DFT results

DFT-HSE06 run on OsSeS in Pmn21 finished: calculated energy band gap = 0.87 eV
r²SCAN+rVV10 run on TlPt2S3 in P63mc finished: density = 8.86 g/cm³, decomposition energy (negative if stable) = -32 meV/atom, E_coh per atom = 4.49 eV per atom
r²SCAN+rVV10 run on LaTe in P63/mmc finished: net spin moment = 0.00 μ_B/atom
DFT-HSE06 run on RaBaSi in Pnma finished: calculated lowest direct bandgap = 0.42 eV, density = 5.33 g/cm³, decomposition energy (negative if stable) = 47 meV/atom
r²SCAN, of the electrons alone run on PdSeO3 in C2/m finished: optical birefringence = 0.483, index of refraction (n) = 2.244
DFT-r2SCAN run on Na2Tl in I4/mmm finished: density = 4.82 g/cm³, decomposition energy (negative if stable) = 37 meV/atom, E_coh per atom = 1.52 eV per atom, total density of states (TDOS) at EF = 0.49 per eV per atom
optB86b-vdW run on CuI in P63/mmc finished: net spin moment = 0.00 μ_B/atom
DFT-r2SCAN run on LuCoC2 in Amm2 finished: net spin moment = 0.00 μ_B/atom
strained cells' levels (r²SCAN, without spin-orbit coupling) run on NaLuSe2 in R-3m finished: conduction-band deformation potential = 3.1 eV
DFT-PBEsol run on AuTlPb in F-43m finished: enthalpy of formation = -0.02 eV per atom
DFT-HSE06 run on Tl2Si2O7 in C2/m finished: calculated energy band gap = 2.60 eV
DFT-PBE run on CaPdBi in F-43m finished: mean atomic volume = 26.4 Å3/atom
r²SCAN+rVV10 run on Al2Te5 in C2/m finished: maximum eigenvalue of the hole effective-mass tensor = 1.41 m_0, splitting between the top two valence bands at the VBM = 0.40 eV, closest approach in energy of the next band to the lowest conduction band in the vicinity of the CBM = 0.34 eV, minimum splitting between the top two valence bands near the VBM = 0.23 eV, average in-plane mh* = 0.41 m_0
rev-vdW-DF2 run on Cs4HgTeF4 in P3m1 finished: density = 5.33 g/cm³, decomposition energy (negative if stable) = 31 meV/atom, total density of states (TDOS) at EF = 0.00 per eV per atom
DFT-r2SCAN run on LiCdGaF6 in P-31c finished: calculated lowest direct bandgap = 5.44 eV
DFT-r2SCAN run on Y2ZnGa2O7 in P63mc finished: electron band mass = 0.41 m_0
DFT-r2SCAN run on Hf2AlC MAX phase in P63/mmc finished: density = 9.94 g/cm³, decomposition energy (negative if stable) = 24 meV/atom, E_coh per atom = 6.75 eV per atom, total density of states (TDOS) at EF = 0.27 per eV per atom [measured: density = 9.94 g/cm³ (theoretical density from lattice parameters)]
DFT-r2SCAN run on CsNaHfO3 in I4mm (remark: without LO-TO splitting) finished: ω_max(Γ) = 709 cm-1
r²SCAN+rVV10 run on TlAgCdSe2 in P2/m finished: total (electronic + ionic) dielectric constant = 23.0
DFT-r2SCAN run on L21 PrAu2In (remark: 4f moments left out) finished: net spin moment = 0.00 μ_B/atom
DFT-HSE06 run on Cs2LiTlF6 in C2/m finished: calculated energy band gap = 5.12 eV
DFT-PBEsol run on Li2Mg2Ga5Al in P4/mmm finished: net spin moment = 0.00 μ_B/atom
isotropic Eliashberg theory in PBEsol run on HfZrB2 in Amm2 finished: Tc (isotropic Migdal–Eliashberg) = 0.7 K
DFT-r2SCAN run on LiSrGa3 in R-3m finished: net spin moment = 0.00 μ_B/atom
DFT-r2SCAN run on γ-Ag3SI finished: total (electronic + ionic) dielectric constant = 14.2
r²SCAN+rVV10 run on Ra2BaCaBi2 in Immm finished: enthalpy of formation = -0.92 eV per atom
DFT-HSE06 run on CaAlSiH in P-3m1 finished: calculated energy band gap = 0.66 eV
r²SCAN+U run on NaVO2 in R-3m finished: calculated energy band gap = 1.00 eV
DFT-r2SCAN run on BaBe2(PO4)2 in C2/c (remark: without LO-TO splitting) finished: ω_max(Γ) = 1268 cm-1
DFT-PBE run on PtCdIn in I4/mmm finished: mean atomic volume = 22.4 Å3/atom
DFT-r2SCAN run on CaNiO3 in R-3 (remark: without LO-TO splitting) finished: ω_max(Γ) = 682 cm-1
a fit to the RPA's screening (on r²SCAN's bands) run on AlSbSe3 in Cmc21 finished: range-separation parameter of the model dielectric function = 1.16 Å⁻¹